Computed values

1. w-AlN, oxygen-on-nitrogen substitution next to an aluminum monovacancy, charge -1, spin 1/2, about C1 symmetry, nucleus: Al with 4 N at 1.87 to 1.90 Å, 1.87 Å from the atom with the most spin: DFT-HSE06 (remark: the isotropic part lacks core polarization) a_iso(²⁷Al) -28.4 MHz, axial hyperfine coupling constant b of ²⁷Al with A∥ = a + 2b 0.99 MHz